First-principles data

Q: What does vdW-DF2 give for Cl substituting for S (3-fold site) in a sheet of ZrS3 (16.7% Cl) (remark: doubtful: the k-mesh, or the interpolation on it, may be too coarse)?
A: The work function is 5.4 eV.

Task: estimate the MS1 result for tetragonal TaAu$_2$Cu(110) (P4/mmm) (8.2 Å film).
Answer: work function 4.7 eV